DFT results

compound; system; theory; remark; result
free-standing fluorite-type CeO₂ (Fm-3m) nanosheet with (110) faces and 8 cation layers; double-sided HF adsorption, 4 per side per 42 Å² cell; r2SCAN+rVV10; not checked against measurements; "mean cation Bader charge in cation layer 1 (counted from the surface, mean of both faces) 2.48 e; mean cation Bader charge in cation layer 2 (counted from the surface, mean of both faces) 2.41 e; mean cation Bader charge in cation layer 3 (counted from the surface, mean of both faces) 2.39 e; mean cation Bader charge in cation layer 4 (counted from the surface, mean of both faces) 2.39 e"
antipolar o-Hf₀.₅Zr₀.₅O₂ (100) film (Pbca, freestanding, 2 cation layers thick); pristine surface, alternating planes of hafnium and zirconium, indexed using lattice parameters 10.0, 5.2 and 5.1 Å; r2SCAN+rVV10; not checked against measurements; mean cation Bader charge in cation layer 1 (counted from the surface, mean of both faces) 2.56 e
antipolar o-ZrO₂ (100) film (Pbca, freestanding, 4 cation layers thick); indices in the a, b, c = 10.1, 5.3, 5.1 Å setting, adsorbate-free; r2SCAN+rVV10; not checked against measurements; "mean cation Bader charge in cation layer 1 (counted from the surface, mean of both faces) 2.59 e; mean cation Bader charge in cation layer 2 (counted from the surface, mean of both faces) 2.67 e"
free-standing (110) slab of monoclinic (P21/c) HfO₂ with 8 cation layers; -1.5% in-plane biaxial strain, unpassivated; r2SCAN+rVV10; not checked against measurements; "mean cation Bader charge in cation layer 1 (counted from the surface, mean of both faces) 2.57 e; mean cation Bader charge in cation layer 2 (counted from the surface, mean of both faces) 2.63 e; mean cation Bader charge in cation layer 3 (counted from the surface, mean of both faces) 2.64 e; mean cation Bader charge in cation layer 4 (counted from the surface, mean of both faces) 2.64 e"
free-standing (112̄0)-cut membrane of corundum-structured Al₂O₃ (R3̄c) comprising 5 cationic layers; indices in the a, b, c = 4.8, 4.8, 13.0 Å setting, adsorbate-free; r2SCAN+rVV10; not checked against measurements; "mean cation Bader charge in cation layer 1 (counted from the surface, mean of both faces) 2.50 e; mean cation Bader charge in cation layer 2 (counted from the surface, mean of both faces) 2.52 e; mean cation Bader charge in cation layer 3 (counted from the surface, mean of both faces) 2.52 e"
free-standing wurtzite (P6_3mc) GaN(112̄0) slab with 11 cation layers; clean surface; r2SCAN+rVV10; not checked against measurements; "mean cation Bader charge in cation layer 1 (counted from the surface, mean of both faces) 1.52 e; mean cation Bader charge in cation layer 2 (counted from the surface, mean of both faces) 1.62 e; mean cation Bader charge in cation layer 3 (counted from the surface, mean of both faces) 1.61 e; mean cation Bader charge in cation layer 4 (counted from the surface, mean of both faces) 1.62 e; mean cation Bader charge in cation layer 5 (counted from the surface, mean of both faces) 1.62 e; mean cation Bader charge in cation layer 6 (counted from the surface, mean of both faces) 1.62 e"
a free-standing (001) film of 6 cation layers cut from β (C2/m) Ga2O3; indexed on a 12.2 × 3.0 × 5.8 Å cell, 2×1 cell, with 4 HF taken up on each face per 37 Å² cell; r2SCAN+rVV10; not checked against measurements; "mean cation Bader charge in cation layer 1 (counted from the surface, mean of both faces) 2.00 e; mean cation Bader charge in cation layer 2 (counted from the surface, mean of both faces) 1.95 e; mean cation Bader charge in cation layer 3 (counted from the surface, mean of both faces) 1.95 e"
freestanding rutile-type TiO₂ (P42/mnm) nanosheet with (100) faces and a thickness of 6 cation layers; +2% in-plane biaxial strain, unpassivated; r2SCAN+rVV10; not checked against measurements; "mean cation Bader charge in cation layer 1 (counted from the surface, mean of both faces) 2.27 e; mean cation Bader charge in cation layer 2 (counted from the surface, mean of both faces) 2.35 e; mean cation Bader charge in cation layer 3 (counted from the surface, mean of both faces) 2.36 e"